Simulation summary

1. Hf4Ru3Ir, (100) film, about 11 Å thick ({110} on the underlying cubic axes): DFT-PBEsol density of states within about 0.2 eV of the Fermi energy 0.516 states/eV per atom
2. Rh2B, (001) film, about 8 Å thick, with Au for the outermost Rh: vdW-DF3-opt2 density of states within about 0.2 eV of the Fermi energy 0.523 states/eV per atom
3. BiIn, (010)-oriented film, approximately 8 Å thick, indexed in the ordered unit cell, with Al on the outermost In sites: DFT-PBEsol (remark: doubtful) density of states within about 0.2 eV of the Fermi energy 0.620 states/eV per atom
4. Ir2Sc3Mg in P4/mmm, (1 1 0)-oriented surface, 4.4 Å slab: rev-vdW-DF2 density of states within about 0.2 eV of the Fermi energy 0.932 states/eV per atom
5. Nb in Cccm, (0 0 1)-oriented surface, 7.2 Å slab: HSE12s+SOC density of states within about 0.2 eV of the Fermi energy 1.243 states/eV per atom
6. AlOsMoLi in F-43m, (1 1 0)-oriented surface, 8.5 Å slab: r2SCAN+SOC density of states within about 0.2 eV of the Fermi energy 0.627 states/eV per atom
7. CuAu3 in I4/mmm, (1 0 0)-oriented surface, 7.9 Å slab: DFT-HSE06 density of states within about 0.2 eV of the Fermi energy 0.257 states/eV per atom
8. Nb2W2Mo3 in C2/m, (100) surface, 5.0 Å film: DFT-HSE06 density of states within about 0.2 eV of the Fermi energy 0.928 states/eV per atom
9. CoHf2Ge2 in P4/mbm: DFT-r2SCAN density of states within about 0.2 eV of the Fermi energy 0.469 states/eV per atom
10. SnTe in P63/mmc: mBEEF density of states within about 0.2 eV of the Fermi energy 0.184 states/eV per atom, mean carrier speed at the Fermi energy 6.566 10⁵ m/s
11. ZrScSi in P4/nmm: r2SCAN+rVV10 density of states within about 0.2 eV of the Fermi energy 0.648 states/eV per atom
12. B11 TiAu in P4/nmm, (100) surface, 6.6 Å film: r2SCAN+SOC density of states within about 0.2 eV of the Fermi energy 1.014 states/eV per atom
13. SnCu2Te3 in Imm2: TASK density of states within about 0.2 eV of the Fermi energy 0.064 states/eV per atom
14. AgRu5Sc6 in Immm, (0 0 1)-oriented surface, 20.2 Å slab: WC density of states within about 0.2 eV of the Fermi energy 0.650 states/eV per atom
15. Pt2LaSrAs2 in P-3m1, (11-20)-oriented surface, 6.4 Å slab: BEEF-vdW density of states within about 0.2 eV of the Fermi energy 0.917 states/eV per atom
16. InNiY2, (110)-oriented film, approximately 7 Å thick, indexed in the ordered unit cell, with Al on the outermost In sites: DFT-PBEsol density of states within about 0.2 eV of the Fermi energy 0.801 states/eV per atom
17. AlCoTi2 in R3m, (11-20)-oriented surface, 5.7 Å slab: DFT-PBEsol density of states within about 0.2 eV of the Fermi energy 1.188 states/eV per atom, spin polarization P close to the Fermi level 11.71 %, maximum spin magnetic moment on a single atom 0.698 μB
18. CoSi in P21/c: DFT-HSE06 density of states within about 0.2 eV of the Fermi energy 0.075 states/eV per atom
19. TiIrAl2, (100) film, about 8 Å thick, with Ge for the outermost Al: DFT-PBEsol density of states within about 0.2 eV of the Fermi energy 0.638 states/eV per atom
20. BaNiRuGe2 in I-4m2, (100) surface, 8.1 Å film: r2SCAN+rVV10 density of states within about 0.2 eV of the Fermi energy 0.495 states/eV per atom
21. AlCuIrRu in P4mm, (1 1 0)-oriented surface, 4.0 Å slab: vdW-DF3-opt1 density of states within about 0.2 eV of the Fermi energy 1.234 states/eV per atom
22. AlW4Ta5 in P4/mmm, (1 0 1)-oriented surface, 9.6 Å slab: optB88-vdW density of states within about 0.2 eV of the Fermi energy 0.748 states/eV per atom
23. MnV2Ti2 in I4/mmm, (1 0 1)-oriented surface, 11.8 Å slab: DFT-HSE06 density of states within about 0.2 eV of the Fermi energy 0.674 states/eV per atom
24. Fe5Mn2 in P-1, (0 0 1)-oriented surface, 12.3 Å slab: DFT-HSE06 density of states within about 0.2 eV of the Fermi energy 0.336 states/eV per atom, maximum spin magnetic moment on a single atom 4.244 μB